According to HSE06 on r2SCAN geometries, an O atom (bonded to 3 Ga and 1 Zn at 1.85 to 2.45 Å) in amorphous oxide of Ga and Zn in the atomic ratio 5:1 (pristine, quenched model 3) (remark: such values missed their lab check; a learned potential made the glass) has a NQCC C_Q for ¹⁷O of 4.10 MHz.